Task: estimate the r²SCAN with HSE06 band edges result for Al on Zn's site in MgZn2S3 (Imm2) (in the growth that favours it most).
Answer: defect formation energy at mid-gap -0.43 eV

Task: estimate the r²SCAN+rVV10 result for the (111) surface plane of C₁₀H₁₂Br₄N₂Pb (C2/m) (top layer Br, then Br and 2 H).
Answer: calculated surface band gap 0.61 eV

Task: estimate the r²SCAN+rVV10 with HSE06 band edges result for C on As's site in HgIn4As4Se (R3m) (site 3a at 0 0 0.25, in the growth that favours it most).
Answer: defect formation energy at mid-gap 3.27 eV

Task: estimate the r²SCAN+rVV10 with HSE06 band edges result for the point defect Co_Ga in GaTeF (Pm) (1b lattice site, (x, y, z) = (0.14, 0.5, 0.52), growth limit where this defect forms most easily).
Answer: defect formation energy at the valence band maximum (q = +2) 2.14 eV, defect formation energy at the valence band maximum (q = +1) 1.55 eV, defect formation energy at the valence band maximum (q = 0) 1.85 eV, defect formation energy at the valence band maximum (q = -1) 2.52 eV and defect formation energy at the valence band maximum (q = -2) 5.29 eV

Q: What does r²SCAN give for the (101̄) surface plane of CoZr₂P (P2₁/m) (top layer 2 Zr, then CoP)?
A: The site-projected magnetic moment of the outermost Co atoms is 0.12 μB.

Task: estimate the r²SCAN result for the (111) surface plane of rocksalt cerium(III) nitride (top layer half a plane of Ce, then N).
Answer: site-projected magnetic moment of the outermost Ce atoms 0.76 μB

Q: What does r²SCAN give for the (210) surface plane of scandium monosilicide (Pnma) (top layer Si, then Sc)?
A: The outward relaxation of surface Si atoms relative to the slab center is 0.07 Å.

Task: estimate the r²SCAN result for the (101̄0) surface plane of barium cadmium tantalate (P3̄m1) (top layer half a plane of BaCdO, then 2 O).
Answer: occupied surface-state level above the bulk VBM 0.23 eV, unoccupied surface-state depth (Ec − Ess) 0.94 eV and mean tensile surface stress (τ11 + τ22)/2 0.8 N/m

Q: What does r²SCAN with HSE06 band edges give for the point defect Al_Si in La₅Li₅Si₄N₁₂ (P4̄b2) (growth conditions giving the lowest defect formation energy) (remark: further charges may be stable)?
A: The defect formation energy at mid-gap is 0.60 eV.

Q: What does HSE give for the (011̄2) surface plane of barium hexafluorostannate (R3̄) (top layer F, then F, from the bulk band edges)?
A: The IP is 11.15 eV.

Task: estimate the HSE result for the (112̄0) surface plane of Bi₆TeO₁₂ (R3̄) (top layer Bi, then O and O, from the bulk band edges).
Answer: IP 5.58 eV

Q: What does PBE0 give for C on O's site next to Ti on Ga's site in β-Ga2O3 (C2/m) (remark: C_O–Ti_Ga(+6) has rearranged away from the named sites; C_O–Ti_Ga(+6) may not be converged; the host may rearrange around C_O–Ti_Ga(+6); C_O(+5) may not be converged)?
A: The pair binding energy for C_O⁵⁺ + Ti_Ga¹⁺ ⇌ (C_O–Ti_Ga)⁶⁺ (isolated defects minus complex) is -1.41 eV.

Q: What does r²SCAN give for Mn₇YO₁₂ (Im3̄)?
A: The nearest-neighbour bond length d(Mn–O) is 1.93 Å and the nearest-neighbour bond length d(Y–O) is 2.60 Å.

Task: estimate the HSE result for the (Hᵢ + Ge_Si) complex in β-trisilicon tetranitride (remark: some electrons of Ge_Si–H_i(-3) may be the host's own).
Answer: pair binding energy for Fermi level at the conduction band minimum (isolated defects minus complex) -0.86 eV

Task: estimate the HSE result for the point defect Mg_Sn in tetragonal rutile tin(IV) oxide.
Answer: acceptor ionization energy (0/1-) 0.94 eV, transition level ε(0/1-) measured down from the CBM 1.91 eV, transition level ε(1-/2-) measured from the VBM 1.20 eV and transition level ε(1-/2-) measured down from the CBM 1.64 eV

Task: estimate the r²SCAN result for the (V_Si + V_O) complex in zircon-type hafnium(IV) silicate (remark: the host may rearrange around v_O–v_Si(-4); v_O–v_Si(-4) may not be converged; v_O–v_Si can rearrange into a lower defect; v_Si(-4) may not be converged; v_Si can rearrange into a lower defect).
Answer: pair binding energy for V_O⁰ + V_Si⁴⁻ ⇌ (V_O–V_Si)⁴⁻ (isolated defects minus complex) -0.40 eV